First-principles data

SiCl2I* → SiCl2* + I* on the Si-terminated NiSi2(111) surface; optB88-vdW//rev-vdW-DF2 (remark: not checked against measurements); energy change of the surface reaction, each species adsorbed on its own: -0.01 eV
N₂H₄* → 2 NH₂* on Br-precovered Mo(110) (3.6 Br/nm²), A = 1.12 nm²; r2SCAN+rVV10//rev-vdW-DF2 (remark: the same calculation in rev-vdW-DF2 missed its lab check on clean surfaces' barriers; any barrier to entering the layer is left out); apparent activation energy relative to the gas-phase reactant: -1.48 eV
rock-salt AlN doped with 41.7 at.% Sc (cation basis), fully relaxed, single Al28Sc20N48 SQS; r2SCAN+rVV10 (remark: this method missed its lab check); E − E_wz: 40.0 meV per formula unit
Ti–Cr pair (neutral atoms, isolated), in the lowest electronic state located; scalar-relativistic r2SCAN; energy of the HOMO with the atoms 1.1 Å apart: -2.73 eV; energy of the HOMO with the atoms 1.2 Å apart: -2.20 eV; energy of the HOMO with the atoms 1.3 Å apart: -3.13 eV; energy of the HOMO with the atoms 1.4 Å apart: -3.31 eV; energy of the HOMO with the atoms 1.5 Å apart: -3.20 eV; energy of the HOMO with the atoms 1.6 Å apart: -2.95 eV
amorphous indium gallium zinc oxide with an atomic ratio of In:Ga:Zn = 1:3:6, O atom (bonded to 4 Zn at 1.90 to 1.98 Å), pristine, quenched model 2; r²SCAN (remark: such values missed their lab check; a learned potential made the glass); NQCC C_Q for ¹⁷O: 1.87 MHz; electric-field-gradient (EFG) asymmetry η: 0.80
RhSi (Pnma, No. 62), Si(i) center, most stable open-site configuration found, dumbbells excluded; RPBE + dilute-defect thermodynamics (remark: not checked against measurements); apparent defect formation energy at 300 °C, stoichiometric composition: 2.78 eV; effective formation energy at 300 °C with 0.2 at.% excess Rh: 4.28 eV; effective formation energy at 300 °C with 0.2 at.% excess Si: 1.44 eV
Hf0.5Zr0.5O2:Ca (3.12 cat%) in the monoclinic P21/c phase with compensating V_O on 1.56% of sites, fully relaxed, single Zr16Hf15CaO63 SQS; r²SCAN (remark: not checked against measurements); average high-frequency dielectric constant ε_∞: 4.64
gaseous Cu(acac)(N2), name: (acetylacetonato)(dinitrogen)copper; ωB97M-V//ωB97X-D3(BJ); weight of C-centered 2p orbitals in the vertical-ionization hole orbital: 57 %; weight of O-centered 2p orbitals in the vertical-ionization hole orbital: 35 %; r.m.s. radius of the orbital that loses an electron on vertical ionisation: 1.8 Å
bare RuAl (110) substrate, O atom (bonded to C and Ti, and to Al of the surface; one of 2 alike) of intact adsorbed Ti(OMe)4, adsorbed at a surface density of 1.00 × 10¹⁴ per cm²; r2SCAN on r2SCAN+rVV10 geometries; Bader charge on O in the ground state: -1.35 e; atoms-in-molecules (AIM) charge on O with the core vacancy present and its charge counted: -0.82 e; extra electrons in the adsorbate's Bader volumes with the core hole relative to the ground state (overestimate of charge transfer): 0.48
F_i in a-In-Zn-O (In:Zn = 2:1), fluoride site at q = -1, bond lengths F–In 2.13 Å, F–Zn 2.25 and 2.30 Å, Fermi level at the CBM, relative to ½F2; DD-PBE0 (remark: a learned potential made the glass; not checked against measurements; one site in one model); E_form, charge state -1: -3.19 eV
hydroxylated α-Al2O3(0001) (15.3 bridging OH/nm²), band of the Al-O stretch of OH bonded to two Al (mixed with the motion of the slab's own bonds; 2 modes per cell) at the reacting site after the step O-H* + O-HfCl3* → (O)2HfCl2* + HCl (earlier: HfCl4 binds at O-H and loses Cl as HCl), supercell cross-section 1.4 nm²; r2SCAN+rVV10 (remark: such values missed their lab check in r2SCAN+rVV10; the product may have lower forms; less sure, as it couples to atoms that were held); harmonic band position averaged over modes with intensities as weights: 670 cm-1
LiCu2Sn (P6_3/mmc, No. 194), crystal structure from r2SCAN; r2SCAN with spin–orbit coupling + Boltzmann transport with a constant mean free path (remark: the same calculation in r2SCAN missed its lab check); ordinary low-field Hall coefficient R_H for B ∥ a at 295 K (negative for electrons): 2.11 ×10⁻¹⁰ m³/C; 295 K low-field ordinary Hall coefficient (B along c, electrons negative, holes positive): 3.23 ×10⁻¹⁰ m³/C; ordinary R_H at 295 K (low-field limit, directional average, negative if electron-like): 2.48 ×10⁻¹⁰ m³/C
Y–La pair (neutral atoms, isolated), state: lowest found, energy reference: free atoms; scalar-relativistic MP2 (remark: not checked against measurements); pair interaction energy at an interatomic distance of 2.4 Å: -1.423 eV
pristine p(2×2)-reconstructed Si(100) with buckled dimers, N atom (in H8NSi3; bonded to 3 Si) of reacted trisilylamine (split into H8NSi3 (on Si) and H (on Si)), adsorbed at a surface density of 0.85 × 10¹⁴ per cm²; HSE06 ΔSCF on r2SCAN+rVV10 geometries (remark: its lab check passed, but had no case like this; other products may be lower); nitrogen 1s ionisation energy referred to the adsorbate-free surface's vacuum level after calibration against a single measured line: 403.32 eV
gaseous VOCl3, name: trichlorooxovanadium; binary-encounter-Bethe (BEB) theory on Hartree-Fock orbitals with an ωB97M-V threshold (remark: not checked against measurements; Hartree-Fock's electronic state may differ from DFT's); total ionization cross section at an incident electron energy of 100 eV: 12.2 Å²; total ionization cross section at an incident electron energy of 200 eV: 9.89 Å²; total ionization cross section at an incident electron energy of 500 eV: 5.93 Å²; total ionization cross section at an incident electron energy of 1000 eV: 3.62 Å²
transition state of the gas-phase reaction MoOF4 + Si(NH2)(OSiH3)3 → MoO(NHSi(OSiH3)3)F3 + HF, singlet path; second reactant: a molecular model of an amino group on oxide; surface modeled: silicon oxynitride; ωB97X-D3(BJ); magnitude of the imaginary vibrational frequency: 638 cm-1; total Hirshfeld charge of the reactant 1 fragment: -0.01 e